According to r²SCAN, Pb3S2Se in I4/mmm (at 2 GPa) has a lowest zone-center optical phonon frequency (negative if imaginary) of 30.38 1/cm.